DFT results

When O substituting for N in NaBa4B3N6 (Im-3m) (1 in 12) is calculated with r2SCAN, the substitution energy E_sub is -1.37 eV.